compound & system & method & remark & adsorption energy for molecular (undissociated) adsorption, negative if favourable [eV] \\
\hline
amorphous HfO2 with 6.7×10¹⁴ OH/cm² & tetrakis(dimethylamido)hafnium adsorbed on a full inhibitor layer of octylphosphonic acid (bound by OctPO3H2 + OH* → PC8H17O3* + H* + H2O; 5.0 per nm²), less one molecule per cell,, 1.19 nm² periodic slab model & HSE06-D3(BJ)//r2SCAN+rVV10 & not checked against measurements; one patch of a glass that a learned potential made; the reference layer relaxed to a lower form & -0.75 \\